Computed values

- gaseous W(CO)4(NMe3)⁺, doublet, rearranged, cation of: tetracarbonyl(trimethylamine)tungsten: ωB97X-D3(BJ) minimum internuclear distance r_min(W–C) 2.019 Å, r(W-N) 2.220 Å